Computed values

| compound | space group | system | functional | remark | result |
|---|---|---|---|---|---|
| InGa2AsSb2 | P3m1 | (11-20) surface, 6.5 Å film | PBE+D3(BJ) | - | electron affinity χ 4.55 eV |
| fluorite-type PtGa2 | Fm-3m | Co substituting for Pt, 1 in 8 | r2SCAN+rVV10 | doubtful | D(E) averaged from about 0.4 eV below to about 0.4 eV above E_F 0.431 states/eV per atom |
| In3Al2GaP3As3 | Cm | - | PBEsol | - | minimum distance between any two atoms 2.353 Å |
| GaAl7N8 | Cmmm | Pb substituting for Al (site 1 of 4), 1 in 14 | PBE | - | calculated maximum gap around the Fermi energy 1.478 eV; calculated HOMO-LUMO energy gap ΔE_HL 0.000 eV |